First-principles data

HSE gives the (101̄0) surface of YIrBi in P6̄2m, #189 (film 6.6 angstroms in thickness) a near-Fermi-level density of states (DOS, window half-width ≈ 0.2 eV) of 0.465 states/eV per atom.

HSE gives the (101) surface of Nb₅Cu in P4/mmm, #123 (film 12.4 angstroms in thickness) a near-Fermi-level density of states (DOS, window half-width ≈ 0.2 eV) of 0.735 states/eV per atom.